Relaxed structures from a DFT study of an O vacancy holding one H in amorphous In-Ga-Sn oxide (In:Ga:Sn = 1:1:1)

They can include metastable forms and reference structures, such as a clean host or a free molecule. Learned potentials proposed many of the starting structures, and made any amorphous part.

A periodic cell (Ga19In19O95Sn19), relaxed in r2SCAN:
152
Lattice="12.5001 0 0 0 12.5001 0 0 0 12.5001" pbc="T T T"
Sn 12.099 10.06 0.015
O 7.812 0.348 0.127
Sn 4.007 12.478 0.116
O 2.079 3.922 0.212
O 2.369 6.578 0.476
Sn 2.455 8.669 0.516
O 11.292 2.768 0.59
In 5.36 6.635 0.55
Sn 4.112 3.216 0.738
Ga 9.934 3.896 0.737
O 10.082 5.681 0.694
Ga 11.646 7.062 0.929
O 3.34 10.741 0.924
O 0.414 8.562 1.045
Sn 7.098 11.101 1.07
Sn 7.624 2.131 1.215
O 0.362 0.608 1.261
O 3.182 1.396 1.419
O 10.128 8.144 1.395
O 5.532 12.355 1.464
O 5.8 2.613 1.706
O 11.235 10.677 1.75
Ga 8.949 6.738 1.76
O 7.136 6.445 1.851
Ga 1.53 1.825 2.017
In 1.662 5.034 2.007
O 5.96 9.815 2.158
O 8.96 3.409 2.289
O 12.43 6.157 2.322
O 8.67 11.039 2.334
O 3.419 3.928 2.498
O 4.603 6.537 2.494
O 2.874 8.786 2.489
Ga 11.936 12.146 2.547
Ga 4.152 10.179 2.576
O 0.567 3.263 2.66
Ga 9.992 9.557 2.75
O 7.635 1.144 2.959
In 5.519 0.77 3.296
O 10.704 0.77 3.259
O 9.482 6.006 3.406
O 8.6 8.609 3.535
Sn 6.129 6.024 3.649
O 0.739 11.354 3.682
O 3.934 11.732 3.695
O 11.41 8.649 3.791
O 1.755 1.427 3.904
Ga 12.224 6.947 3.934
Sn 8.89 12.397 3.897
In 3.238 7.284 3.995
In 6.827 9.5 4.082
In 11.924 2.397 4.166
O 6.877 4.228 4.173
Sn 8.919 4.232 4.166
O 2.035 5.418 4.205
O 4.701 9.159 4.31
In 2.92 3.323 4.43
O 6.871 11.611 4.467
O 4.631 1.985 4.6
O 1.274 7.882 4.619
O 9.961 10.849 4.643
Sn 0.409 9.646 4.686
Sn 2.332 12.226 4.721
O 6.888 7.372 5.019
O 10.134 2.969 5.084
O 4.645 6.087 5.087
In 9.077 7.264 5.098
O 11.799 5.871 5.302
O 0.943 3.329 5.631
O 2.311 10.315 5.603
O 8.659 0.71 5.74
Ga 0.923 5.224 5.743
O 11.847 1.109 5.872
In 5.678 3.216 5.942
O 8.997 5.34 5.869
Ga 4.127 9.819 5.903
O 3.706 3.761 6.277
O 12.122 10.369 6.338
O 10.142 8.399 6.387
O 1.931 0.203 6.621
Sn 10.032 10.514 6.638
In 6.909 12.123 6.563
Sn 10.108 1.66 6.848
Sn 5.596 6.694 6.794
O 4.293 8.278 6.849
O 7.894 10.194 6.768
O 4.903 11.182 6.831
O 6.443 4.864 6.928
Sn 0.852 1.848 7.041
O 6.297 1.549 7.056
O 1.612 5.681 7.36
In 1.294 10.562 7.599
In 8.358 4.845 7.739
O 10.127 12.302 7.74
O 7.019 7.551 7.914
O 1.608 8.501 7.882
O 8.984 2.857 8.02
O 11.741 2.507 8.068
In 3.17 4.426 8.137
Ga 10.36 8.006 8.153
Ga 7.057 9.43 8.296
O 2.029 2.595 8.431
O 4.481 6.191 8.507
O 10.273 9.805 8.537
Ga 0.983 6.9 8.619
O 9.411 6.482 8.703
Ga 4.662 11.308 8.717
Ga 5.747 1.742 8.794
In 3.507 8.205 8.831
O 6.704 11.494 8.805
O 4.977 3.35 8.938
O 11.771 7.316 9.091
O 2.924 10.598 9.064
O 4.412 0.563 9.238
O 5.234 9.44 9.215
O 0.383 11.586 9.154
Ga 12.177 3.344 9.664
O 7.54 4.909 9.731
In 10.789 11.656 9.692
O 0.443 5.021 9.774
Ga 7.834 6.85 9.925
O 7.799 8.863 9.907
O 7.19 1.57 9.989
O 2.187 7.068 10.075
In 2.894 2.004 10.246
In 8.909 2.809 10.192
In 5.397 4.972 10.194
O 10.55 4.153 10.325
O 3.124 4.344 10.292
Ga 1.711 11.228 10.399
O 10.393 1.257 10.509
Sn 10.855 6.133 10.48
Sn 7.358 12.221 10.643
O 9.004 11.167 10.722
O 0.643 2.201 10.766
O 6.229 6.92 11.021
O 9.258 7.187 11.164
In 5.937 9.107 11.197
Ga 9.085 9.247 11.249
O 10.895 9.296 11.227
O 2.499 0.106 11.266
Sn 1.776 5.471 11.319
O 1.438 9.826 11.578
O 5.764 11.305 11.58
O 11.949 11.836 11.598
O 4.438 1.862 11.724
O 12.304 6.336 11.86
Sn 11.832 1.294 11.972
O 8.477 3.184 12.243
O 5.069 4.732 12.297
O 4.335 8.346 12.295
O 7.662 9.48 12.487

A periodic cell (Ga19HIn19O94Sn19, charge +1), relaxed in r2SCAN:
152
Lattice="12.5001 0 0 0 12.5001 0 0 0 12.5001" pbc="T T T"
Sn 12.116 10.138 0.043
Sn 4.021 12.429 0.031
O 7.754 0.367 0.089
O 2.068 3.979 0.176
O 2.354 6.601 0.471
In 5.339 6.616 0.535
Sn 2.453 8.68 0.488
O 11.183 2.534 0.666
Sn 4.079 3.172 0.654
Ga 9.953 3.86 0.729
O 10.078 5.655 0.651
Ga 11.645 7.08 0.895
O 3.323 10.712 0.886
O 0.395 8.579 1.012
Sn 7.092 11.113 1.051
O 3.079 1.296 1.242
Sn 7.584 2.152 1.179
O 10.129 8.165 1.343
O 5.501 12.345 1.44
H 0.513 0.598 1.723
O 5.751 2.64 1.679
Ga 8.949 6.746 1.712
O 7.119 6.485 1.832
O 11.28 10.722 1.791
In 1.607 5.018 1.988
O 5.954 9.819 2.136
Ga 1.731 1.983 2.196
O 8.941 3.423 2.263
O 12.401 6.157 2.291
O 8.68 11.059 2.285
O 3.12 3.545 2.454
O 4.543 6.321 2.459
O 2.903 8.754 2.457
Ga 4.145 10.18 2.549
O 0.434 3.222 2.601
Ga 12.001 12.188 2.594
Ga 9.998 9.587 2.74
O 7.619 1.149 2.913
O 10.701 0.77 3.246
In 5.522 0.73 3.293
O 9.49 6.024 3.358
O 8.593 8.624 3.484
Sn 6.131 6.028 3.624
O 0.746 11.342 3.747
O 3.915 11.727 3.677
O 11.408 8.656 3.773
Ga 12.185 6.951 3.898
Sn 8.889 12.41 3.851
O 1.835 1.455 4.009
In 3.244 7.267 3.956
Sn 8.929 4.252 4.131
In 6.821 9.507 4.061
In 11.869 2.413 4.153
O 6.89 4.241 4.152
O 2.068 5.385 4.154
O 4.694 9.143 4.283
O 6.854 11.623 4.424
In 2.972 3.351 4.53
O 4.691 2.023 4.565
O 1.267 7.846 4.588
O 9.944 10.84 4.595
Sn 0.412 9.615 4.714
Sn 2.34 12.198 4.758
In 9.064 7.286 5.045
O 6.881 7.381 4.985
O 10.092 2.969 5.077
O 4.652 6.082 5.07
O 11.789 5.843 5.248
O 0.953 3.355 5.612
O 2.308 10.291 5.618
O 8.653 0.687 5.706
Ga 0.923 5.249 5.701
O 11.835 1.112 5.833
O 8.993 5.37 5.823
In 5.76 3.224 5.892
Ga 4.125 9.796 5.882
O 3.79 3.749 6.332
O 10.153 8.384 6.34
O 12.098 10.346 6.351
In 6.894 12.115 6.53
Sn 9.999 10.499 6.586
O 1.899 0.18 6.656
O 7.856 10.173 6.706
Sn 10.086 1.638 6.829
Sn 5.61 6.692 6.781
O 4.312 8.268 6.836
O 4.878 11.19 6.785
O 6.449 4.862 6.94
O 6.332 1.561 7.017
Sn 0.839 1.857 6.992
O 1.622 5.722 7.311
In 1.262 10.576 7.615
In 8.379 4.863 7.692
O 10.127 12.267 7.694
O 1.614 8.516 7.836
O 7.055 7.536 7.889
O 11.719 2.532 7.994
O 8.97 2.87 7.973
In 3.162 4.475 8.126
Ga 10.343 7.987 8.106
Ga 7.063 9.421 8.27
O 1.956 2.662 8.411
O 4.5 6.201 8.504
O 10.142 9.77 8.491
Ga 0.971 6.934 8.583
Ga 5.75 1.759 8.732
O 9.448 6.442 8.692
Ga 4.646 11.307 8.674
In 3.503 8.221 8.805
O 6.688 11.501 8.761
O 4.918 3.326 8.988
O 2.903 10.612 9.047
O 4.408 0.577 9.145
O 11.772 7.402 9.084
O 5.231 9.442 9.185
O 0.302 11.533 9.213
Ga 12.245 3.427 9.514
O 7.574 4.892 9.719
O 0.41 5.127 9.696
In 10.719 11.534 9.658
Ga 7.869 6.851 9.929
O 7.781 8.851 9.895
O 7.161 1.604 9.951
O 2.179 7.109 10.049
In 2.966 2.016 10.149
In 8.848 2.88 10.132
In 5.413 4.979 10.172
O 10.257 1.177 10.342
O 10.595 4.114 10.328
O 3.08 4.374 10.262
Sn 10.898 6.116 10.423
Ga 1.693 11.243 10.4
Sn 7.302 12.259 10.606
O 0.608 2.292 10.69
O 8.922 11.186 10.69
O 6.266 6.894 11.02
O 9.349 7.262 11.115
O 2.54 0.129 11.168
In 5.933 9.096 11.17
Ga 9.076 9.281 11.224
O 10.882 9.61 11.153
Sn 1.778 5.524 11.297
O 5.707 11.314 11.524
O 1.421 9.842 11.567
Sn 11.67 1.407 11.698
O 4.476 1.843 11.666
O 12.31 6.334 11.84
O 12.175 12.025 11.852
O 8.495 3.171 12.214
O 5.034 4.719 12.267
O 4.338 8.324 12.267
O 7.646 9.496 12.46

A periodic cell (Ga19HIn19O94Sn19, charge +1), relaxed in HSE06:
152
Lattice="12.5001 0 0 0 12.5001 0 0 0 12.5001" pbc="T T T"
Sn 4.015 12.433 0.037
O 7.725 0.356 0.079
Sn 12.132 10.156 0.058
O 2.073 4.002 0.171
O 2.331 6.61 0.452
In 5.348 6.606 0.536
Sn 2.457 8.672 0.488
O 11.2 2.535 0.636
Sn 4.069 3.174 0.639
Ga 9.946 3.829 0.733
O 10.072 5.622 0.652
Ga 11.655 7.085 0.894
O 3.326 10.719 0.89
O 0.392 8.588 1.001
Sn 7.09 11.133 1.069
O 3.056 1.308 1.209
Sn 7.571 2.139 1.175
O 10.13 8.133 1.373
O 5.491 12.355 1.449
O 5.753 2.658 1.635
Ga 8.958 6.706 1.708
H 0.52 0.595 1.789
O 7.124 6.489 1.831
O 11.278 10.708 1.806
In 1.591 4.996 1.982
O 5.955 9.842 2.138
Ga 1.745 1.964 2.226
O 8.924 3.406 2.264
O 12.413 6.162 2.288
O 8.671 11.055 2.298
O 3.115 3.537 2.442
O 2.92 8.747 2.443
O 4.56 6.322 2.455
Ga 4.141 10.188 2.547
O 0.442 3.199 2.615
Ga 11.987 12.171 2.62
Ga 10.008 9.572 2.752
O 7.609 1.114 2.887
In 5.526 0.701 3.319
O 10.687 0.761 3.255
O 9.464 6.014 3.37
O 8.605 8.649 3.529
Sn 6.136 6.029 3.616
O 3.899 11.726 3.694
O 11.431 8.662 3.788
O 0.735 11.334 3.778
Ga 12.215 6.962 3.895
In 3.254 7.262 3.934
Sn 8.883 12.405 3.858
O 1.89 1.45 4.027
In 6.816 9.506 4.04
In 11.847 2.416 4.14
Sn 8.914 4.253 4.132
O 2.079 5.386 4.139
O 6.892 4.257 4.151
O 4.697 9.157 4.282
O 6.855 11.617 4.438
O 4.738 2.061 4.535
In 2.996 3.352 4.518
O 1.292 7.862 4.571
O 9.947 10.859 4.613
Sn 0.42 9.61 4.74
Sn 2.323 12.185 4.773
O 6.875 7.381 4.946
O 10.086 2.98 5.061
O 4.658 6.102 5.057
In 9.037 7.273 5.056
O 11.824 5.861 5.245
O 0.971 3.355 5.599
O 2.301 10.296 5.64
O 8.646 0.708 5.697
Ga 0.945 5.244 5.695
O 11.832 1.151 5.823
O 8.99 5.359 5.831
In 5.763 3.233 5.903
Ga 4.117 9.793 5.882
O 3.799 3.763 6.316
O 10.113 8.38 6.346
O 12.095 10.32 6.366
In 6.891 12.119 6.537
Sn 9.992 10.488 6.586
O 1.857 0.181 6.651
O 7.875 10.222 6.75
Sn 10.086 1.643 6.812
Sn 5.597 6.699 6.768
O 4.286 8.259 6.825
O 4.882 11.176 6.787
O 6.459 4.88 6.92
O 6.331 1.563 7.014
Sn 0.843 1.877 6.976
O 1.622 5.704 7.318
In 1.236 10.571 7.643
In 8.37 4.865 7.705
O 10.142 12.271 7.661
O 7.029 7.588 7.809
O 1.606 8.518 7.857
O 11.734 2.526 7.992
O 8.995 2.875 7.979
In 3.173 4.464 8.122
Ga 10.321 7.978 8.107
Ga 7.038 9.423 8.272
O 1.984 2.642 8.389
O 4.505 6.198 8.495
O 10.164 9.765 8.485
Ga 0.971 6.925 8.578
Ga 5.756 1.769 8.731
O 9.415 6.451 8.704
Ga 4.625 11.316 8.669
In 3.499 8.205 8.789
O 6.64 11.489 8.774
O 4.946 3.346 8.976
O 2.883 10.634 9.034
O 4.409 0.595 9.127
O 11.755 7.355 9.052
O 5.199 9.43 9.206
O 0.279 11.501 9.262
Ga 12.239 3.42 9.517
In 10.688 11.546 9.616
O 7.565 4.908 9.726
O 0.407 5.114 9.718
O 7.181 1.583 9.933
O 7.772 8.82 9.887
Ga 7.897 6.834 9.994
O 2.184 7.09 10.032
In 2.966 2.002 10.136
In 8.881 2.832 10.134
O 3.075 4.366 10.248
In 5.413 4.988 10.167
O 10.585 4.117 10.302
O 10.314 1.146 10.365
Sn 10.91 6.106 10.421
Ga 1.697 11.233 10.419
O 8.874 11.204 10.609
Sn 7.246 12.248 10.609
O 0.618 2.286 10.677
O 6.278 6.897 11.045
O 2.574 0.115 11.146
O 9.394 7.285 11.117
In 5.915 9.097 11.174
Ga 9.059 9.329 11.191
O 10.854 9.721 11.185
Sn 1.787 5.522 11.288
O 5.661 11.329 11.519
O 1.432 9.827 11.579
Sn 11.725 1.384 11.712
O 4.457 1.849 11.661
O 12.301 6.34 11.835
O 12.318 12.062 12.008
O 8.508 3.122 12.21
O 5.003 4.732 12.251
O 4.348 8.317 12.29
O 7.627 9.56 12.422

A periodic cell (Ga19In19O95Sn19), relaxed in HSE06:
152
Lattice="12.5001 0 0 0 12.5001 0 0 0 12.5001" pbc="T T T"
Sn 12.1 10.06 0.015
O 7.79 0.34 0.125
Sn 4.01 12.477 0.112
O 2.084 3.942 0.197
O 2.343 6.583 0.463
Sn 2.455 8.658 0.519
O 11.271 2.737 0.578
In 5.368 6.623 0.553
Sn 4.105 3.212 0.723
Ga 9.923 3.87 0.743
O 10.078 5.652 0.695
Ga 11.655 7.062 0.923
O 3.348 10.75 0.926
O 0.414 8.565 1.032
Sn 7.106 11.123 1.096
Sn 7.617 2.123 1.213
O 0.359 0.604 1.276
O 3.173 1.396 1.389
O 10.13 8.115 1.421
O 5.526 12.356 1.47
O 5.797 2.608 1.674
Ga 8.957 6.704 1.754
O 11.245 10.663 1.753
O 7.138 6.463 1.856
Ga 1.54 1.803 2.039
In 1.643 5.008 1.998
O 5.97 9.84 2.167
O 8.937 3.403 2.291
O 12.44 6.16 2.317
O 8.68 11.04 2.344
O 3.384 3.894 2.479
O 4.617 6.507 2.492
O 2.902 8.781 2.473
Ga 4.155 10.194 2.572
Ga 11.928 12.138 2.551
O 0.554 3.237 2.658
Ga 10.002 9.542 2.752
O 7.631 1.108 2.935
In 5.519 0.77 3.297
O 10.703 0.758 3.273
O 9.458 6.001 3.415
O 8.615 8.639 3.578
Sn 6.14 6.035 3.652
O 0.733 11.356 3.701
O 3.923 11.741 3.708
O 11.431 8.658 3.797
O 1.796 1.427 3.909
Ga 12.257 6.961 3.925
Sn 8.891 12.393 3.911
In 3.25 7.278 3.969
In 6.827 9.505 4.073
In 11.907 2.405 4.16
Sn 8.908 4.238 4.17
O 6.884 4.25 4.171
O 2.047 5.423 4.189
O 4.708 9.177 4.311
In 2.945 3.324 4.425
O 6.886 11.605 4.482
O 4.678 2.024 4.582
O 1.299 7.908 4.591
Sn 0.412 9.651 4.697
O 9.964 10.87 4.675
Sn 2.319 12.221 4.729
O 6.891 7.378 5
O 10.126 2.98 5.068
O 4.655 6.117 5.079
In 9.066 7.261 5.107
O 11.836 5.893 5.294
O 0.959 3.333 5.617
O 2.307 10.327 5.622
O 8.66 0.728 5.74
Ga 0.946 5.225 5.735
O 11.843 1.15 5.869
O 9.001 5.34 5.875
Ga 4.124 9.82 5.903
In 5.68 3.22 5.97
O 3.713 3.772 6.269
O 12.124 10.345 6.346
O 10.11 8.402 6.399
O 1.906 0.222 6.605
In 6.911 12.126 6.566
Sn 10.03 10.512 6.652
Sn 10.111 1.664 6.844
Sn 5.59 6.702 6.788
O 4.285 8.28 6.846
O 7.911 10.237 6.816
O 4.918 11.168 6.838
O 6.456 4.884 6.902
Sn 0.858 1.872 7.027
O 6.297 1.543 7.062
O 1.614 5.663 7.367
In 1.274 10.533 7.615
In 8.356 4.853 7.746
O 10.151 12.308 7.728
O 6.99 7.589 7.883
O 1.603 8.485 7.905
O 9.009 2.869 8.024
O 11.759 2.506 8.068
In 3.177 4.415 8.136
Ga 10.351 8.003 8.157
Ga 7.036 9.441 8.306
O 2.047 2.582 8.421
O 4.482 6.186 8.491
O 10.299 9.804 8.54
Ga 0.979 6.876 8.63
O 9.38 6.5 8.709
Ga 4.651 11.312 8.716
Ga 5.754 1.743 8.802
In 3.507 8.183 8.815
O 6.673 11.482 8.828
O 5.009 3.365 8.916
O 2.914 10.61 9.044
O 11.753 7.262 9.074
O 4.41 0.574 9.228
O 5.203 9.431 9.241
O 0.375 11.541 9.177
Ga 12.182 3.344 9.667
O 7.514 4.94 9.719
In 10.79 11.671 9.685
O 0.468 5.004 9.791
Ga 7.827 6.853 9.949
O 7.782 8.856 9.91
O 7.211 1.547 9.979
O 2.197 7.054 10.069
In 2.887 1.986 10.238
In 8.941 2.769 10.192
In 5.39 4.975 10.189
O 10.548 4.161 10.304
O 3.139 4.341 10.281
Ga 1.725 11.21 10.399
O 10.428 1.256 10.504
Sn 10.834 6.133 10.49
O 8.989 11.186 10.681
Sn 7.327 12.207 10.652
O 0.647 2.195 10.769
O 6.219 6.931 11.038
O 9.256 7.189 11.169
In 5.912 9.115 11.21
Ga 9.067 9.281 11.23
O 2.514 0.091 11.255
Sn 1.791 5.468 11.31
O 10.871 9.299 11.262
O 1.445 9.831 11.6
O 5.724 11.326 11.572
O 11.928 11.834 11.616
O 4.417 1.861 11.717
O 12.284 6.337 11.848
Sn 11.853 1.285 11.973
O 8.483 3.146 12.238
O 5.053 4.735 12.291
O 4.339 8.339 12.326
O 7.641 9.544 12.459

A periodic cell (Ga19HIn19O94Sn19, net moment 1 μB), relaxed in r2SCAN:
152
Lattice="12.5001 0 0 0 12.5001 0 0 0 12.5001" pbc="T T T"
Sn 4.017 12.409 0.036
O 11.549 3.195 0.069
O 2.069 3.868 0.145
O 7.809 0.298 0.152
Sn 12.118 10.384 0.234
O 9.974 5.57 0.282
O 2.342 6.583 0.466
In 5.385 6.645 0.513
Sn 2.488 8.728 0.598
Sn 4.088 3.22 0.666
Ga 9.979 3.78 0.651
Ga 11.883 7.344 0.935
O 3.376 10.688 1.001
Sn 7.672 2.051 1.217
O 0.498 8.797 1.234
Sn 7.188 11.131 1.3
O 5.529 12.254 1.381
O 3.348 1.295 1.548
O 10.218 8.008 1.494
O 5.83 2.615 1.595
Ga 9.076 6.547 1.604
O 7.248 6.367 1.72
H 0.726 0.143 2.024
In 1.643 4.891 1.984
O 11.36 10.712 2.078
O 12.455 6.129 2.22
Ga 1.674 1.374 2.307
O 9.124 3.251 2.252
O 6.093 9.731 2.261
O 3.471 3.908 2.448
O 4.707 6.503 2.445
O 8.82 10.994 2.385
O 0.68 2.963 2.587
O 2.998 8.721 2.555
Ga 4.265 10.13 2.667
Ga 10.127 9.448 2.771
O 7.508 0.958 2.894
In 5.24 0.981 3.022
O 10.67 0.803 3.251
O 9.566 5.878 3.277
Sn 6.252 5.89 3.517
Ga 11.653 11.811 3.553
O 8.788 8.696 3.736
O 4.022 11.725 3.715
Ga 12.338 6.907 3.856
O 11.565 8.614 3.906
In 3.363 7.223 4.033
Sn 8.823 12.353 3.964
In 11.948 2.385 4.129
O 6.987 4.104 4.114
Sn 9.002 4.166 4.145
O 0.828 11.236 4.053
O 2.055 1.338 4.156
O 2.051 5.34 4.154
In 6.888 9.3 4.276
In 3.022 3.348 4.444
O 4.763 9.108 4.404
O 4.765 2.089 4.602
O 7.06 11.391 4.584
O 1.387 7.705 4.686
O 10.288 11.056 4.728
O 7.08 7.147 4.838
O 4.782 5.971 4.964
In 9.297 7.168 5.049
Sn 0.601 9.457 4.985
Sn 2.53 12.081 4.963
O 10.213 2.946 5.087
O 11.807 5.824 5.187
O 0.969 3.322 5.559
O 8.65 0.762 5.748
Ga 0.923 5.199 5.713
O 11.92 1.055 5.781
O 9.124 5.271 5.838
O 2.45 10.198 5.801
In 5.763 3.261 6.02
Ga 4.348 9.58 6.132
O 3.799 3.894 6.264
O 10.182 8.418 6.415
O 12.19 10.293 6.521
In 6.878 12.147 6.558
Sn 5.586 6.737 6.664
O 3.822 7.891 6.659
O 1.906 0.13 6.786
Sn 10.145 1.648 6.815
O 6.321 8.637 6.797
Sn 10.181 10.501 6.834
O 6.537 4.982 6.922
O 4.852 11.152 6.926
Sn 0.875 1.87 6.99
O 8.184 10.498 6.985
O 6.252 1.53 7.089
O 1.511 5.656 7.38
In 8.463 4.809 7.745
In 1.318 10.694 7.751
O 10.381 12.332 7.772
O 11.728 2.544 7.932
O 8.854 2.771 7.911
O 1.449 8.584 7.952
In 3.185 4.496 8.104
Ga 10.139 7.803 8.149
O 2.151 2.636 8.244
O 8.544 6.853 8.227
Ga 7.011 9.619 8.212
O 4.643 6.247 8.531
Ga 0.789 6.968 8.497
Ga 5.708 1.699 8.836
O 11.509 6.8 8.836
In 3.4 8.094 8.769
O 10.307 9.545 8.751
O 5.031 3.368 8.89
Ga 4.614 11.318 8.906
O 6.593 11.436 8.867
O 4.245 0.636 9.116
O 5.072 9.318 9.175
O 2.866 10.64 9.21
O 0.327 11.612 9.352
Ga 11.766 3.119 9.741
O 10.179 4.358 9.798
O 7.524 4.881 9.798
O 7.714 8.911 9.777
O 2.023 6.946 9.925
In 10.935 12.308 9.87
Ga 7.889 6.82 10.039
O 7.108 1.428 10.051
In 2.877 2.032 10.116
In 8.681 2.854 10.131
O 3.109 4.386 10.229
O 0.167 4.748 10.214
In 5.408 4.959 10.172
O 10.504 1.768 10.307
O 0.713 2.053 10.444
O 9.127 11.405 10.372
Ga 9.447 9.511 10.466
Ga 1.701 11.274 10.522
Sn 10.968 5.943 10.703
O 9.525 7.354 10.706
Sn 7.278 12.043 10.773
O 6.334 6.991 11.082
In 5.83 9.162 11.114
O 5.243 11.469 11.137
Sn 1.749 5.464 11.309
O 2.347 0.197 11.44
O 4.339 1.877 11.688
O 10.8 9.487 11.676
O 1.377 9.933 11.715
O 12.402 6.671 11.842
O 7.397 10.207 12.05
O 11.907 12.237 11.956
O 8.498 3.08 12.236
O 5.045 4.752 12.247
Sn 0.202 1.614 12.302
O 4.304 8.32 12.251

A periodic cell (Ga19HIn19O94Sn19, net moment 1 μB), relaxed in HSE06:
152
Lattice="12.5001 0 0 0 12.5001 0 0 0 12.5001" pbc="T T T"
Sn 4.011 12.413 0.031
O 11.524 3.113 0.115
O 7.78 0.31 0.155
O 2.079 3.908 0.15
Sn 12.126 10.359 0.214
O 9.976 5.54 0.299
O 2.339 6.61 0.438
In 5.405 6.624 0.514
Ga 9.963 3.754 0.646
Sn 2.508 8.725 0.588
Sn 4.073 3.228 0.656
Ga 11.902 7.339 0.94
O 3.375 10.693 0.991
Sn 7.653 2.053 1.224
O 0.512 8.798 1.215
Sn 7.177 11.164 1.307
O 5.506 12.262 1.391
O 3.328 1.293 1.534
O 10.23 7.988 1.493
O 5.813 2.612 1.578
Ga 9.083 6.527 1.601
O 7.25 6.382 1.727
H 0.679 0.195 2.03
In 1.629 4.88 1.987
O 11.349 10.703 2.048
O 12.483 6.145 2.234
Ga 1.665 1.413 2.3
O 9.088 3.253 2.25
O 6.089 9.771 2.269
O 3.433 3.872 2.441
O 4.71 6.451 2.437
O 8.806 11.008 2.384
O 3.029 8.722 2.534
O 0.654 2.978 2.6
Ga 10.129 9.437 2.746
Ga 4.261 10.157 2.657
O 7.488 0.94 2.884
In 5.206 1.005 3.009
O 10.649 0.8 3.257
O 9.562 5.88 3.282
Sn 6.255 5.908 3.527
Ga 11.625 11.803 3.519
O 8.804 8.726 3.742
O 3.995 11.739 3.727
Ga 12.36 6.921 3.867
O 11.584 8.625 3.894
In 3.369 7.226 3.992
O 0.801 11.242 4.041
Sn 8.811 12.352 3.968
O 2.061 1.359 4.142
In 11.923 2.388 4.121
O 6.984 4.135 4.108
Sn 8.988 4.178 4.138
O 2.062 5.353 4.151
In 6.888 9.31 4.244
In 3.024 3.36 4.447
O 4.768 9.127 4.411
O 4.773 2.124 4.586
O 7.082 11.378 4.609
O 1.412 7.744 4.665
O 10.285 11.071 4.733
O 7.085 7.184 4.787
Sn 2.478 12.098 4.934
O 4.786 6.043 4.975
In 9.262 7.18 5.042
Sn 0.591 9.47 4.973
O 10.198 2.962 5.07
O 11.841 5.854 5.205
O 0.976 3.329 5.558
O 8.656 0.767 5.745
Ga 0.943 5.202 5.716
O 11.912 1.092 5.777
O 9.11 5.283 5.824
O 2.432 10.229 5.788
In 5.74 3.252 6.046
Ga 4.299 9.618 6.11
O 3.797 3.921 6.259
O 10.159 8.417 6.409
O 12.186 10.268 6.518
In 6.888 12.138 6.567
Sn 5.559 6.746 6.699
O 3.85 7.949 6.712
O 1.869 0.138 6.756
Sn 10.148 1.65 6.807
Sn 10.174 10.495 6.823
O 6.523 4.991 6.892
O 6.415 8.543 6.867
Sn 0.87 1.887 6.981
O 8.189 10.517 7.02
O 4.903 11.113 6.957
O 6.255 1.519 7.089
O 1.526 5.658 7.383
In 8.433 4.804 7.719
In 1.306 10.694 7.748
O 10.39 12.326 7.749
O 11.734 2.532 7.937
O 8.885 2.788 7.909
O 1.461 8.593 7.975
In 3.18 4.483 8.111
Ga 10.156 7.791 8.137
O 2.159 2.617 8.236
Ga 7.024 9.606 8.233
O 8.596 6.81 8.26
O 4.627 6.232 8.534
Ga 0.807 6.971 8.497
O 10.305 9.534 8.737
Ga 5.716 1.693 8.841
O 11.529 6.805 8.844
In 3.405 8.105 8.79
O 5.046 3.367 8.877
Ga 4.628 11.311 8.935
O 6.6 11.412 8.902
O 4.255 0.635 9.117
O 5.059 9.314 9.23
O 2.861 10.663 9.186
O 0.316 11.588 9.354
Ga 11.772 3.111 9.747
O 7.522 4.86 9.784
O 7.733 8.895 9.798
In 10.925 12.295 9.845
O 10.203 4.331 9.861
O 2.035 6.944 9.926
O 7.129 1.413 10.037
In 2.868 2.014 10.111
In 8.695 2.842 10.129
Ga 7.914 6.79 10.052
O 3.107 4.377 10.224
O 0.179 4.743 10.224
In 5.412 4.947 10.163
O 10.512 1.746 10.295
O 9.13 11.399 10.386
O 0.717 2.05 10.455
Ga 9.46 9.506 10.454
Ga 1.702 11.261 10.512
Sn 10.985 5.937 10.697
O 9.539 7.323 10.729
Sn 7.277 12.037 10.782
O 6.352 6.971 11.084
In 5.858 9.139 11.131
O 5.243 11.497 11.147
Sn 1.759 5.467 11.303
O 2.352 0.18 11.425
O 4.305 1.885 11.691
O 10.802 9.473 11.67
O 1.392 9.924 11.712
O 12.399 6.642 11.856
O 11.914 12.204 11.946
O 7.372 10.233 12.066
O 8.487 3.05 12.235
O 5.036 4.749 12.235
Sn 0.177 1.568 12.286
O 4.348 8.32 12.291
